Computed values

Formula  Space group  Case  observed  Functional  Remark  Result
Sc2AlNbO7  Cm  -  -  DSH  -  computed largest gap near E<sub>F</sub> 7.468 eV; computed energy gap between occupied and unoccupied states 7.468 eV
SnHf<sub>4</sub>S<sub>7</sub>Se<sub>3</sub>  P3m1, trigonal  neutral hafnium vacancy (V<sub>Hf</sub>) (site 3 of 4), supercell of 45 atoms  -  HSE06+D3(BJ)  -  computed largest gap near E<sub>F</sub> 1.212 eV; computed energy gap between occupied and unoccupied states 1.212 eV
Cs2Ag2HfSe4  C222  neutral Cs vacancy, 36-atom cell  -  hybrid DFT (HSE06)  -  computed largest gap near E<sub>F</sub> 2.691 eV; computed energy gap between occupied and unoccupied states 0.000 eV
h-BN  -  cobalt substitutional on boron (Co<sub>B</sub>), substituted fraction x = 1/24  undoped BN (hexagonal (α-BN), P63/mmc): band gap 6.0 eV (approximate)  hybrid DFT (HSE06)  -  computed largest gap near E<sub>F</sub> 1.803 eV; computed energy gap between occupied and unoccupied states 1.201 eV; total spin magnetic moment of the cell 2 Bohr magnetons; highest spin magnetic moment among all atomic sites 1.878 Bohr magnetons
SbTeI  C2/m, monoclinic  -  SbTeI (phase not stated): optical gap 1.25 eV (along c, light polarised E parallel to c)  vdW-DF3-opt1  -  computed largest gap near E<sub>F</sub> 0.723 eV; computed energy gap between occupied and unoccupied states 0.723 eV
CdAlAsSe  R3m  Ga substituting for Al, 1 in 7  -  DSH  -  computed largest gap near E<sub>F</sub> 1.989 eV; computed energy gap between occupied and unoccupied states 1.989 eV
CuLi<sub>2</sub>O<sub>2</sub>  C2/m, monoclinic  nickel substitutional on lithium (Ni<sub>Li</sub>), substituted fraction x = 1/12  -  hybrid DFT (HSE06)  doubtful  computed largest gap near E<sub>F</sub> 1.321 eV
Sn3GeS4Se4  -  sheet  -  hybrid DFT (HSE06)  -  computed largest gap near E<sub>F</sub> 1.271 eV; computed energy gap between occupied and unoccupied states 1.271 eV
BaBr<sub>2</sub>  P31m, trigonal  lanthanum substitutional on barium (La<sub>Ba</sub>) (site 1 of 2), substituted fraction x = 1/9  -  PBEsol+D3(BJ)  -  computed largest gap near E<sub>F</sub> 3.762 eV; computed energy gap between occupied and unoccupied states 0.000 eV
PbZrSr<sub>2</sub>O<sub>6</sub>  P2<sub>1</sub>/c, monoclinic  tantalum substitutional on zirconium (Ta<sub>Zr</sub>), substituted fraction x = 1/4  -  vdW-DF3-opt1  -  computed largest gap near E<sub>F</sub> 1.617 eV; computed energy gap between occupied and unoccupied states 0.000 eV
Ba3MgTaNbO9  P3m1  -  -  r2SCAN+D3(BJ)  -  computed largest gap near E<sub>F</sub> 3.529 eV; computed energy gap between occupied and unoccupied states 3.529 eV
ZrO<sub>2</sub>  P4<sub>2</sub>/nmc, tetragonal  nickel substitutional on zirconium (Ni<sub>Zr</sub>), substituted fraction x = 1/8  undoped ZrO2 (tetragonal, P42/nmc): band gap 5.8 eV  hybrid DFT (HSE06)  doubtful  computed largest gap near E<sub>F</sub> 3.133 eV
Al<sub>7</sub>P<sub>6</sub>As  R3m, rhombohedral  neutral arsenic-on-aluminum antisite (As<sub>Al</sub>) (site 4 of 7), supercell of 56 atoms  -  hybrid DFT (HSE06)  doubtful  computed largest gap near E<sub>F</sub> 0.341 eV
Al<sub>2</sub>Ga<sub>3</sub>InN<sub>6</sub>  P31m, trigonal  -  -  hybrid DFT (HSE06)  -  computed largest gap near E<sub>F</sub> 3.376 eV; computed energy gap between occupied and unoccupied states 3.376 eV
YAgSeTe  Cmm2  neutral Ag vacancy, 32-atom cell  -  optB88-vdW  -  computed largest gap near E<sub>F</sub> 0.646 eV; computed energy gap between occupied and unoccupied states 0.000 eV
AlHg<sub>2</sub>CuTe<sub>4</sub>  Pmn2<sub>1</sub>, orthorhombic  arsenic substitutional on tellurium (As<sub>Te</sub>) (site 1 of 3), As doping level: 12.5%  -  hybrid DFT (HSE06)  doubtful: the k-mesh, or the interpolation on it, may be too coarse  computed largest gap near E<sub>F</sub> 0.900 eV